DFT results

We ran HSE06+D3(BJ) on ZrHfSe2Te2 (P-3m1, No. 164) (ε_biax = +0.5% in the (0001) plane) and found that its cell volume per atom is 25.9 A^3/atom.